inward S diffusion at Ru(0001), 1.7 sulfur atoms per square nanometre, from its most stable site on the surface to its most stable site 2.15 to 4.3 Å down; RPBE + harmonic transition-state theory on rescaled rev-vdW-DF2 geometries and vibrations (remark: not checked against measurements; the saddle leads to a state with a displaced host atom); log₁₀(k/s⁻¹) at 200 °C: -57.6; log₁₀(k/s⁻¹) at 300 °C: -45.4; log₁₀(k/s⁻¹) at 400 °C: -36.8
tetragonal HfO2 (P42/nmc) with anion-sublattice substitution of 3.12% N and 3.12% H, fully relaxed Hf32O60N2H2 supercell; r2SCAN (remark: the same calculation in r2SCAN+rVV10 missed its lab check; the tetragonal cell is distorted, and is tetragonal only on average; linear only in small fields; functionals disagree widely); tr(ε^S)/3 (static, relative): 44.0; lowest principal clamped static permittivity ε^S: 19.0; intermediate principal low-frequency dielectric constant at constant strain, ionic plus electronic: 46.8; largest principal static ε_r at constant strain: 66.1
LaF3(0001) surface, ligand transfer F* + SiHCl(CH3)2 → H* + SiFCl(CH3)2, which hands H to a top La atom (originally bonded to 9 F), simulation cell with a 1.33 nm² cross-section parallel to the surface; ωB97M-V//r2SCAN+rVV10 (remark: r2SCAN+rVV10 missed its lab check on barriers; a higher saddle may lie on the way; a lower path may exist; the barrier may be largely the molecule's release from another site; the saddle covers only a later part of the step); activation energy E_a, referenced to the adsorbed state: 1.09 eV; apparent activation barrier relative to the separated reactants: 0.45 eV; E_a,overall (largest rise from any state to a later one, incl. desorption): 1.64 eV
diamond-cubic germanium, Te on a lattice site (Te_Ge), net charge: +1, unpaired electrons: 1; HSE06 (remark: from a small supercell, whose images affect the defect strongly); shortest Te–Ge interatomic distance: 2.70 Å; Te–Ge stretching force constant for the nearest Ge atom: 4.6 eV/Å²; Te–Ge distance (2nd to 4th nearest Ge atoms): 2.71 Å; Te–Ge stretching force constant for the 2nd to 4th nearest Ge atoms: 3.6 eV/Å²
4H-silicon carbide, complex formed by C-site S and Si-site Mg (S_C–Mg_Si), 4H polytype, charge +1, spin 1/2, on the quasi-cubic site of C and the quasi-cubic site of Si, about C1 symmetry, nucleus: Si with 4 C at 1.85 to 1.89 Å, 1.85 Å from the atom with the most spin; DD-PBE0 on HSE06 geometries (remark: the isotropic part lacks core polarization); isotropic HFCC of ²⁹Si: 26.2 MHz; ²⁹Si dipolar hyperfine coupling T (A∥ = a_iso + 2T): -1.44 MHz
surface-hydroxylated m-ZrO2(-111) (4.5 OH_br/nm²), Si atom (bonded to 3 Cl and Si) of intact adsorbed Si2Cl6, coverage = 0.75/nm2; HSE06 ΔSCF on r2SCAN+rVV10 geometries (remark: not checked against measurements; partly dissociated, with a bond stretched by over 18%; a bond of the surface opens); Si 2p3/2 core-level shift with respect to Si bound to 3 Cl and another Si in gaseous Si2Cl6: -2.49 eV
one cobalt adatom on a 1×1 commensurate niobium overlayer two atomic layers thick on Mo(110); r2SCAN+rVV10 (remark: this method missed its lab check on metal adatoms; functionals disagree on its spin; the added element's arrangement is assumed); E_ads (vs. isolated atom, negative = bound): -4.054 eV
clean W(110) surface, Cl atom (bonded to Si, and to W of the surface; one of 2 alike) of intact adsorbed Si(nPr)Cl3, coverage = 0.88/nm2; RPBE ΔSCF on r2SCAN+rVV10 geometries (remark: not checked against measurements; at best metastable, as a reacted form is lower); core-level Cl 2p3/2 binding-energy shift (relative to Cl bonded to Si in gaseous Si(nPr)Cl3, after adding the adsorbate-free surface's work function): -0.92 eV
InMe3 adsorbed on GaAs(100)-(2×2), ending in As-S pairs, 0.78 intact molecules per nm²; ωB97M-V//r2SCAN+rVV10 (remark: not checked against measurements; at best metastable, as a reacted form is lower in r2SCAN+rVV10); E_slab+ads − E_slab − E_ads,free: -0.98 eV
a-GaZnO (Ga:Zn = 1:2), O atom (bonded to 1 Ga and 3 Zn; 3.33 Å from the defect) at an O vacancy (charge +2; the missing O was bonded to 4 Zn; nearest metals Zn at 1.9 Å, Zn at 2.1 Å, Zn at 2.4 Å, Zn at 3.0 Å and Zn at 3.3 Å); HSE06 on r2SCAN geometries (remark: such values missed their lab check; a learned potential made the glass; the sign means little, as η is near 1); electric quadrupole coupling constant C_Q of the O-17 nucleus: 3.05 MHz
scandium trialuminide in Pm-3m, cubic, Cu3Au-type structure, (110) biaxial tension, in-plane strains equal, out-of-plane direction relaxed; RPBE (remark: not checked against measurements; in r2SCAN an instability sets in before the peak); ideal biaxial tensile strength σ_id (first peak in true stress): 13.7 GPa; engineering strain at the ideal biaxial strength: 20 %
bare TiN (100) substrate, B atom (bonded to 3 C, and to N of the surface) of intact adsorbed BMe3, coverage = 0.86/nm2; r2SCAN+rVV10; minimum B–C bond length: 1.64 Å; B-C bond length (max): 1.67 Å; r(B_ads–N_surf): 1.69 Å; height h above the top non-H atom of the adsorbate-free slab: 1.8 Å
am-Ga2O3, Ga atom (bonded to 4 O; 2.94 Å from the defect) at interstitial H (charge -1; as a hydroxyl; nearest metals Ga at 2.4 Å, Ga at 2.5 Å, Ga at 2.7 Å, Ga at 2.7 Å and Ga at 2.8 Å); r2SCAN (remark: not checked against measurements; a learned potential made the glass; metals trap two of the electrons; without the cell's charged background, about 0.2 eV higher per unit of positive charge; with the core hole its sign may differ); Ga 1s XPS binding energy shift (initial-state approximation) referenced to the mean of all Ga sites in the defect-free film: -0.41 eV; initial-state contribution to the Ga 1s binding energy shift, referenced to the same atom with no defect present: 0.15 eV
wurtzite zinc oxide, complex formed by Zn-site Cu and Zn-site Al (Cu_Zn–Al_Zn), charge +1, spin 1/2, about Cs symmetry, nucleus: Zn with 4 O at 1.96 to 1.97 Å, 3.28 Å from the atom with the most spin, mean of 2 alike; PBEsol on HSE06 geometries (remark: the isotropic part lacks core polarization); isotropic part of the zinc-67 hyperfine coupling: -2.21 MHz; Zn-67 anisotropic HFCC A_dip (A∥ = A_iso + 2A_dip): 0.39 MHz
O on N's site with added H near the interface of Al2SiO5 on GaN(0001), 4.1 Å deep in GaN, interface 1, Ga-face (0001) GaN/Al2SiO5; HSE06 (remark: one site in one model; its depth differs with its charge; not checked against measurements); energy gained by binding H, relative to interstitial H 5.1 Å into GaN, for E_F at the GaN valence-band edge: 0.34 eV; H binding energy, interstitial reference 5.1 Å into the GaN (positive = bound), E_F at the GaN midgap: 0.34 eV
a-InZnO (In:Zn = 5:1), In atom (with a share of the trapped electrons; neighbours O at 2.13, 2.13, 2.23 and 2.33 Å; nearest metal In at 2.85 Å; 3.5 Å from the defect) at interstitial H (charge -1; as a hydroxyl; nearest metals Zn at 2.5 Å, In at 2.6 Å, In at 2.9 Å, In at 2.9 Å and In at 3.0 Å); r2SCAN ΔSCF (remark: not checked against measurements; a learned potential made the glass; it may ionize in a larger cell; metals trap two of the electrons, and in HSE06 such forms are almost never as stable as charge +1; without the cell's charged background, about 0.2 eV higher per unit of positive charge); In 3d binding energy relative to the average for indium in the defect-free film: -0.29 eV
Si(001)/SiO2/Hf0.5Zr0.5O2 stack, O atom (bonded to 2 Si at 1.62 to 1.69 Å with an angle of 140°; 3.4 Å from the defect's centre; 1.0 Å into the amorphous SiO2 from the Si/SiO2 interface at the channel's upper face) at a Si dangling bond (backed by three Si) (charge -1; 0.2 Å into the Si from the Si/SiO2 interface at the channel's upper face) in a stack; HSE06 ΔSCF (remark: atoms' shifts narrowly missed their lab check; one small model of the interface); O 1s core-level shift relative to the mean binding energy inside the defect-free amorphous SiO2 on the channel's upper face: -1.23 eV
wurtzite GaN with Lu on 33.3% of the cation sites, (0001) film at -1% biaxial strain, one quasi-random Ga32Lu16N48 cell, lowest unconstrained path found for polarization reversal in 48 formula units; HSE06 on r2SCAN+rVV10 geometries; calculated band gap (at the transition state): 2.98 eV
clean Co(0001) surface, O atom (bonded to H and S) of intact adsorbed MeSO3H, coverage = 1.19/nm2; r2SCAN on r2SCAN+rVV10 geometries (remark: at best metastable, as a reacted form is lower); Bader charge on O in the ground state: -1.32 e; Bader charge of O with the core hole (hole charge included): -0.84 e; change in adsorbate Bader electron population from the ground state to the core-hole state (overestimates electron transfer): 0.49
divanadium nitride in P-31m, trigonal, vacancy-mediated migration of Mo, replacing vanadium, with a vanadium-site vacancy as its partner; r2SCAN; Bader charge of Mo in the lowest-energy configuration: 0.46 e; m_Mo, lowest-energy state: 0 μ_B; relaxation volume in the lowest-energy state: -0.1 Å^3; shortest Mo-N distance in the lowest-energy state: 2.03 Å
amorphous SiO2 with a surface OH density of 4.1 nm⁻², band of the O-H stretch of OH bonded to Si (one mode per cell) at the reacting site after the step O-H* + O-Ru(EtCp)* → (O)2Ru* + EtCpH (earlier: Ru(EtCp)(dmpd) binds at O-H and loses dmpd as Hdmpd; dmpd = 2,4-dimethylpentadienyl), cell covering 1.5 square nanometres; r2SCAN+rVV10 (remark: not checked against measurements; one small patch, and a learned potential made the glass; the product may have lower forms); surface-normal component of the infrared intensity per cell: 2.8 km/mol
gas-phase oxidative addition IrCp + H2O → IrHCp(OH); PW6B95-D3(BJ)//ωB97X-D3(BJ) (remark: the same calculation in ωB97M-V missed its lab check on transition metals' reaction enthalpies; strong spin-orbit coupling is left out); ΔH_r(T = 298 K): -267.0 kJ mol⁻¹
Ag in place of one Ti atom 1.0 Å below the Si-terminated C49-TiSi2(021) surface, axes a < c < b, Ag relaxes off the site; r2SCAN+rVV10 on rescaled rev-vdW-DF2 geometries (remark: the same calculation in rev-vdW-DF2 missed its lab check on pure metals; the real surface would probably be partly covered by its own adatoms); formation energy of substitutional Ag on the Ti site (referenced to the elemental solids): 2.78 eV; solute segregation energy (zero at the corresponding site 4.5 Å deep, negative where this site is more stable): -1.70 eV
amorphous Y2Si2O7, one N2 molecule, at one cell's bottleneck, in a ring of 2 Y, 3 Si and 5 O atoms, centred 1.1 Å from the nearest atom of the undisturbed glass, closest contact N to O 2.23 Å; r2SCAN+rVV10 (remark: not checked against measurements; a learned potential made the glass; bonds of the glass change; a lower path may be missing); overall permeation barrier along the optimal minimum-energy path (MEP) through the glass, referenced to the isolated gas species: 3.43 eV; E_a for diffusion (highest transition state on the easiest route through the glass vs. the most stable site): 2.94 eV; ZPVE contribution to the permeation energy barrier: 0.09 eV